Simulation summary

PBEsol on rescaled r2SCAN geometries (VASP) predicts that C substituting for B at the (111) coherent twin boundary in BAs [F-43m, No. 216] (rotation twin, charge state +1, relative to the same bulk site on the lower-energy side of the polar boundary) (remark: not checked against measurements; uncertain by about 0.005 eV from the potential step across the fault) has a relative defect energy ΔE at a hexagonal (h) site 1.1 Å from the fault mid-plane towards the anion-polar face of 0.007 eV and a site energy at 1.7 Å from the fault center toward the cation face (cubic stacking) of 0.051 eV.

PBEsol predicts that the Sn solute atom at the (110) surface of W [Im-3m, No. 229] (surface: vicinal (5 4 -1) (no reconstruction), step-edge direction: [1-11], terrace width: 11.6 Å, coverage: 1 Sn per 8.2 Å of step, reference: Sn substituted for top-layer W at mid-terrace) (remark: not checked against measurements; the guest largely left this site as it relaxed) has a substitutional site energy at a surface-layer W position at the step bottom of 1.46 eV.